DFT results

DFT-HSE06 predicts that Ag2AuRhS4 [Pbam] has a formation energy from the elements of -0.31 eV/atom. DFT-r2SCAN predicts that L10 MnPd [P4/mmm] has a formation energy from the elements of -0.55 eV/atom. DFT-r2SCAN gives TlGaO<sub>2</sub> [I-42d] a formation energy from the elements of -1.54 eV/atom. DFT-r2SCAN gives LiMg3Ti2B12 [P6mm] a formation energy from the elements of -0.46 eV/atom.